a mean-field microkinetic model on rev-vdW-DF2 (worse than guessing on published processes) predicts that thermal ALD of IrSi on Si-terminated IrSi(011) (axes b < a < c) from Ir(acac)(CO)2, then SiHCl3, then H2 (doses: 10 Pa for 2 s then 100 Pa for 10 s then 100 Pa for 10 s, with 5 s purges, acac: acetylacetonate) (remark: this model missed its lab check; growth from the precursor alone may be false; the precursor already loosens a ligand as it lands; the model has no sink for the precursor's carbon, so any that stays limits growth; saturation is unsure, as dense layers rebuild the surface; unlimited, CVD-like growth from an endless supply of gas, off the film's composition, with solid SiO2 favoured) has a net Ir loading per cycle at T = 400 °C of 34 atoms/nm² and a net Si loading per cycle at T = 400 °C of 1.8 atoms/nm².

a mean-field microkinetic model on r2SCAN+rVV10//rev-vdW-DF2 (worse than guessing on published processes) predicts that thermal atomic layer deposition of Ir on Ir(111) using Ir(CH2CHCH2)3, CH3CH2I and H2, pulsed in that order (doses: 10 Pa for 2 s then 100 Pa for 10 s then 100 Pa for 10 s, with 5 s purges) (remark: this model missed its lab check; the precursor already loosens a ligand as it lands; the model has no sink for the precursor's carbon, so any that stays limits growth; unlimited, CVD-like growth from an endless supply of gas, with solid C favoured) has a net Ir loading per cycle at T = 400 °C of 3.6 atoms/nm².